With r2SCAN with semicore states, we obtain for an O atom (bonded to 3 Ga at 1.87 to 1.95 Å) (the lower in coupling of 2 such) in amorphous Ga-Zn oxide (Ga:Zn = 5:1) (defect-free, quenched sample 4) (remark: such values missed their lab check; a learned potential made the glass) a C_Q(¹⁷O) of 2.88 MHz.